First-principles data

| Compound | Symmetry | Functional | D_calc [g/cc] | Decomposition energy (negative if stable) [meV/atom] | Cohesive energy [eV atom⁻¹] | DOS at EF [per eV per atom] |
|---|---|---|---|---|---|---|
| MoCrAl₃Si | Pc | r2SCAN meta-GGA | 4.91 | 88 | 4.33 | 0.33 |